First-principles data

Q: What does DFT (LDA) give for a neutral Se-on-Pb antisite (site 3 of 4) in Pb4S3Se (Cmmm) (32-atom cell, from the pure elements) (remark: doubtful: it includes the strain energy of another functional's geometry)?
A: The formation energy is 2.57 eV.

Q: What does DFT (r2SCAN) give for the Al2SiTe(110) surface (No. 122) (10.5 Å film)?
A: The electron affinity is 4.41 eV.

Task: estimate the hybrid DFT (HSE06) result for Ba2LaRhO6 (No. 225).
Answer: calculated band gap 0.00 eV

Task: estimate the hybrid DFT (HSE06) result for the (10-10) surface of ScPdP (P-62m) (17.0 Å film).
Answer: calculated band gap 0.00 eV

Q: What does hybrid DFT (HSE06) give for a neutral Rh-on-Ir antisite in Ca2IrRh3 (R-3m) (24-atom cell, from the pure elements) (remark: doubtful: it includes the strain energy of another functional's geometry)?
A: The formation energy is -0.03 eV.

Task: estimate the DFT (PBEsol) result for a neutral Tl-on-Al antisite in NaTl2AlF6 (Fm-3m) (40-atom cell, from the pure elements).
Answer: formation energy 7.96 eV

Task: estimate the DFT (r2SCAN) result for Ca2Ir2Ga (Immm).
Answer: lattice constant a 4.020 Å, lattice constant b 5.687 Å, lattice constant c 8.951 Å, density 8.672 g/cm³, mean distance to the nearest neighbour 2.727 Å and mean distance from Ga to its 4 nearest neighbours 2.542 Å

Q: What does r2SCAN+SOC give for Ta substituting for Nb (Ta_Nb) (site 1 of 2) in Nb3CN2 (No. 155) (1 in 24) (remark: doubtful: it includes the strain energy of another functional's geometry)?
A: The substitution energy is 0.05 eV.

Task: estimate the HSE03 result for Ti2AgAl5 (P4/mmm).
Answer: density of states within about 0.4 eV of the Fermi level 0.341 states/eV per atom

Task: estimate the r2SCAN+SOC result for the HfRhCuZn(110) surface (No. 216) (6.6 Å film) (remark: doubtful: it includes the strain energy of another functional's geometry).
Answer: surface energy 1.70 J/m²

Task: estimate the hybrid DFT (HSE06) result for Be at a substitutional site (Be_Ge) in hexagonal-diamond germanium (No. 194) (6.25% Be).
Answer: calculated gap between filled and empty levels 0.000 eV

Q: What does MS-PBEl give for CuBSe2 (No. 12)?
A: The density of states within about 0.4 eV of the Fermi level is 0.188 states/eV per atom.

Task: estimate the MS0 result for the Ti4FeZn(110) surface (No. 123) (8.3 Å film).
Answer: magnetic moment 0.35 μB per atom

Task: estimate the CAM-B3LYP result for Pb4Sn4Se2TeS5 (No. 71).
Answer: calculated band gap 2.24 eV

Task: estimate the DFT (r2SCAN) result for the (001) surface of BiO2 (bismuth dioxide) (No. 15) (14.6 Å film).
Answer: mean distance to the nearest neighbour 2.096 Å, distance between the film's outermost nuclei 14.14 Å and shortest distance between two atoms 2.056 Å

Q: What does r2SCAN+SOC give for Ag substituting for Au (Ag_Au) (7-fold site) in Au3Sn2Sb2 (No. 12) (1 in 12)?
A: The density of states within about 0.4 eV of the Fermi level is 0.402 states/eV per atom.